Relaxed structures from a DFT study of the aqueous cleavage of the W-O bond of WO2(OH)-OWO2OH (a cluster model of WO3) by HF; 1 further explicit water

They can include metastable forms and fragments. Learned potentials proposed many of the starting structures.

The reactants' complex (1 F, 5 H, 8 O and 2 W atoms, singlet), relaxed in B3LYP-D4 in a continuum of water:
16
pbc="F F F"
O 1.205 -1.695 -0.273
W 2.09 -0.259 -0.684
O 2.707 -0.462 -2.278
O 3.487 -0.085 0.551
O 0.933 1.234 -0.675
W -0.772 1.79 -0.045
O -0.958 1.286 1.602
O -0.87 3.513 -0.1
O -2.168 1.103 -1.067
F -2.891 -1.326 -0.375
O -1.137 -1.597 1.228
H 4.376 0.208 0.281
H -2.523 0.194 -0.852
H -1.059 -0.706 1.627
H -0.294 -1.716 0.732
H -2.127 -1.481 0.328

The products' complex (1 F, 5 H, 8 O and 2 W atoms, singlet), relaxed in B3LYP-D4 in a continuum of water:
16
pbc="F F F"
O -1.5 3.586 1.688
W -0.913 2.102 1.026
O 0.311 2.438 -0.175
O -0.159 1.069 2.392
O -2.331 1.195 0.209
W 0.488 -1.553 -0.53
O 0.051 -3.34 -0.103
O -1.058 -0.89 -0.951
O 0.956 -1.009 1.048
F 1.773 -2.152 -1.833
O 1.318 0.284 -1.4
H 0.333 0.271 2.055
H -2.032 0.4 -0.312
H -0.51 -3.873 -0.694
H 0.985 1.126 -0.977
H 2.287 0.347 -1.442

An intermediate (1 F, 5 H, 8 O and 2 W atoms, singlet), relaxed in B3LYP-D4 in a continuum of water:
16
pbc="F F F"
O 1.74 2.311 -2.085
W 0.801 0.928 -1.647
O 1.862 -0.443 -1.495
O -0.492 0.522 -2.953
O 0.048 1.206 0.024
W -0.554 0.354 1.682
O 0.529 1.129 2.781
O -2.032 1.231 1.856
O 1.083 -1.2 1.136
F -1.008 -1.163 2.763
O -1.582 -1.066 0.168
H -0.796 1.187 -3.595
H 1.785 -1.286 1.802
H 1.531 -1.095 0.268
H -1.148 -1.922 0.006
H -1.769 -0.694 -0.711

The reactants' complex (1 F, 5 H, 8 O and 2 W atoms, singlet), relaxed in B3LYP-D4 in a continuum of water:
16
pbc="F F F"
O 1.442 3.007 0.146
W 0.251 1.924 0.754
O -1.167 2.062 -0.268
O -0.229 2.373 2.509
O 0.894 0.191 0.652
W 1.349 -1.286 -0.535
O 2.819 -0.63 -1.167
O 1.831 -2.641 0.418
O 0.625 -1.831 -2.21
F -2.544 0.135 -1.002
O -0.859 -1.785 -0.011
H 0.323 2.95 3.068
H -0.148 -2.421 -2.197
H -1.032 -1.819 0.944
H -1.522 -1.158 -0.38
H -2.033 0.929 -0.721
